DFT results

When HfRu2VO8 (#115) is calculated with LAK (remark: doubtful: it includes the strain energy of another functional's geometry), the ΔE_f is -2.1 eV per atom.